Calculated properties

With r2SCAN, we obtain for ScPd5Au6 in Immm, orthorhombic a 3d orbital population per Sc atom (occupied states) of 1.7, a Sc 3d-band center vs. EF (occupied states) of -3.31 eV, a 4d orbital population per Pd atom (occupied states) of 9.4, a Pd 4d-band center vs. EF (occupied states) of -2.31 eV, a 5d orbital population per Au atom (occupied states) of 9.7 and an Au 5d-band center vs. EF (occupied states) of -4.46 eV.
With r2SCAN, we obtain for SrYPdSe3 in Cmcm, orthorhombic a 4d orbital population per Y atom (occupied states) of 1.9, a 4d orbital population per Pd atom (occupied states) of 9.2, a Pd 4d-band center vs. EF (occupied states) of -2.42 eV, a 4p orbital population per Se atom (occupied states) of 4.8 and a Se 4p-band center vs. EF (occupied states) of -2.77 eV.